Computed values

At the SevenNet-0 (machine-learned potential) level, orthorhombic TaNb3Co12 (Pmm2, no. 25) (-3.6% uniaxial strain along [010], other dimensions held) shows an energy relative to the unstrained cell of 16.05 meV/atom and a uniaxial stress, positive in tension of -12.89 GPa.